With r2SCAN+rVV10, we obtain for tetragonal (P42/nmc) Hf0.5Zr0.5O2 with Cd on 9.38% of the cation sites and compensating vacancies on 4.69% of the O sites (stress-free, one quasi-random Zr15Hf14Cd3O61 cell) (remark: the tetragonal cell is distorted, and is tetragonal only on average; the cell is held, and may deform if free) an average Born effective charge of Cd of 2.57 e, an average Born effective charge of Hf of 5.20 e, an average Born effective charge of Zr of 5.32 e and an average Born effective charge of O of -2.63 e.